Simulation summary

compound	symmetry	system	theory	remark	result	measured
Cu2HgGeS2Se2	Fmm2	-	DFT-r2SCAN	doubtful: the gap is so narrow that the bands may be inverted	hole effective mass m_h* harmonically averaged over directions 0.635 m_e	-
TiMo3B4	Pmm2	-	DFT-HSE06	-	K_0 314 GPa	-
wurtzite ZnO	P63mc	+1.6% biaxial strain in the (10-10) plane	DFT-PBEsol	-	energy difference ΔE with respect to the unstrained lattice 2.839 meV per atom; average in-plane stress (tensile positive) 2.958 GPa	-
RbTaF6	Fm-3m	+2% uniaxial strain along [001]	HISS	-	calculated bandgap energy 9.87 eV	-
Zr4Pt3NiGe4	R3m	-	DFT-r2SCAN	-	hole effective mass m_h* harmonically averaged over directions 0.458 m_e	-
ZnBiI	Cmcm	-1.6% [001] uniaxial strain	MACE-MPA-0+D3(BJ) (machine-learned potential)	without LO-TO splitting	highest-frequency Γ mode without LO–TO splitting 169 cm^-1	-
Nb2Rh2BiSb	P-4m2	-	DFT-HSE06	-	calculated bandgap energy 0.00 eV	-
Au2ZnSiS4	I-42m	-	r2SCAN+SOC	-	average electron effective mass 0.15 m_e	-
InSn	P4/mmm	external pressure of 2 GPa	MACE-MPA-0 (machine-learned potential)	doubtful: it relaxed to a cell whose proportions differ from the given one's by over 8%	lowest ω_opt(Γ) (< 0 if imaginary) 39.23 cm^-1	-
Be3Zn2SeTe4	R3m	-	DFT-PBEsol	without LO-TO splitting	highest-frequency Γ mode without LO–TO splitting 521 cm^-1	-
Ni3Se5O	R3	-	optB88-vdW	doubtful: it includes the strain energy of another functional's geometry	formation energy per atom -0.34 eV/atom	-
15R-SiC	R3m	+1.6% biaxial strain in the (11-20) plane, other dimensions held	DFT-HSE06	without LO-TO splitting	highest-frequency Γ mode without LO–TO splitting 923 cm^-1	unstrained SiC (15R, R3m): highest zone-centre phonon = 965 cm⁻¹ (Raman)
FeRhCoSi	F-43m	-	HSE12s	-	magnetic moment per atom 1.50 μB per atom	-
MgHg2Zn3Se6	P3m1	-	N12-SX	-	calculated minimum vertical band gap 1.136 eV	-
Sr2MgAl2In	Cm	-	DFT-HSE06	-	mean atomic volume 28.0 Å3/atom	-
In6AlP6Sb	R3m	-	DFT-PBEsol	-	cell parameter a 4.173 Å; lattice constant c 71.93 Å; density ρ 4.701 g cm⁻³; mean NN distance 2.528 Å	-
CsK3S2	P-4m2	-	B1WC	-	calculated minimum vertical band gap 3.196 eV	-
TlSnI3	R-3	-	mTASK	-	calculated bandgap energy 3.02 eV	-
LiCaTeI	R3m	-	DFT-r2SCAN	-	mean atomic volume 40.1 Å3/atom	-
NbTaC	P21/m	-	optB88-vdW	-	D(E) averaged from about 0.2 eV below to about 0.2 eV above E_F 0.309 states/eV per atom	-
spinel MgV2O4	Fd-3m	biaxial ε_∥ = +3%, (001) plane	DFT-r2SCAN	not the ground state; doubtful: the result may have an error that comes from the set-up or the analysis	lowest ω_opt(Γ) (< 0 if imaginary) -1426 cm^-1	-
Sc3Ir2In3	P-62m	with the lattice vectors of Ti3Ir2In3	DFT-r2SCAN	-	calculated bandgap energy 0.00 eV	-
ScCd3AlO6	R3m	external pressure of 12 GPa	MACE-MPA-0 (machine-learned potential)	-	mean atomic volume 12.7 Å3/atom	-
MnPtNi4	Cmmm	-0.75% [100] uniaxial strain	DFT-r2SCAN	-	cell parameter a 3.612 Å; unit-cell edge length b 10.78 Å; lattice constant c 3.664 Å; density ρ 11.29 g cm⁻³; mean NN distance 2.488 Å; shortest Pt–neighbor distance in the first coordination shell 2.572 Å	-